First-principles data

[r²SCAN] amorphous 2:3:1 indium-gallium-zinc oxide, In atom (bonded to 6 O; 3.66 Å from the defect) at interstitial H (charge -1; as a hydroxyl; nearest metals Ga at 2.5 Å, In at 2.7 Å, In at 2.8 Å, In at 3.0 Å and Ga at 3.0 Å) (remark: not checked against measurements; a learned potential made the glass; it may ionize in a larger cell; metals trap two of the electrons, and in HSE06 such forms are almost never as stable as charge +1; without the cell's charged background, about 0.2 eV higher per unit of positive charge; with the core hole its sign may differ): initial-state contribution to the In 1s binding energy shift from the average over In atoms in the defect-free film = 0.12 eV, In 1s binding energy shift without final-state effects, relative to the same atom in the absence of the defect = 0.04 eV
[r²SCAN] amorphous 3:2:1 indium-gallium-zinc oxide, In atom (bonded to 6 O; 3.61 Å from the defect) at an O vacancy holding one H (charge -1; as H on metal; the missing O was bonded to 1 In, 1 Ga and 1 Zn; nearest metals In at 1.9 Å, Ga at 2.0 Å, Zn at 2.4 Å, In at 2.5 Å and Ga at 3.0 Å) (remark: not checked against measurements; a learned potential made the glass; it may ionize in a larger cell; metals trap two of the electrons, and in HSE06 such forms are almost never as stable as charge +1; includes a lasting rearrangement of the glass; without the cell's charged background, about 0.2 eV higher per unit of positive charge; with the core hole its sign may differ): initial-state contribution to the In 1s binding energy shift from the average over In atoms in the defect-free film = 0.21 eV, In 1s binding energy shift without final-state effects, relative to the same atom in the absence of the defect = 0.13 eV
[r²SCAN] amorphous In-Zn mixed oxide with a molar In-to-Zn ratio of 1:1, In atom (bonded to 6 O; 3.23 Å from the defect) at interstitial H (charge -1; as H on metal; nearest metals In at 1.9 Å, In at 2.0 Å, In at 2.6 Å, In at 3.2 Å and In at 3.5 Å) (remark: not checked against measurements; a learned potential made the glass; usually not the lowest form at this charge; without the cell's charged background, about 0.2 eV higher per unit of positive charge; with the core hole its sign may differ): initial-state contribution to the In 1s binding energy shift from the average over In atoms in the defect-free film = -0.43 eV, In 1s binding energy shift without final-state effects, relative to the same atom in the absence of the defect = -0.15 eV
[r²SCAN] amorphous In-Ga oxide (In:Ga = 3:1), In atom (bonded to 6 O; 3.29 Å from the defect) at interstitial H (charge -1; as H on metal; nearest metals In at 1.8 Å, Ga at 2.1 Å, In at 2.7 Å, In at 2.9 Å and In at 3.3 Å) (remark: not checked against measurements; a learned potential made the glass; usually not the lowest form at this charge; without the cell's charged background, about 0.2 eV higher per unit of positive charge; with the core hole its sign may differ): initial-state contribution to the In 1s binding energy shift from the average over In atoms in the defect-free film = -0.24 eV, In 1s binding energy shift without final-state effects, relative to the same atom in the absence of the defect = -0.09 eV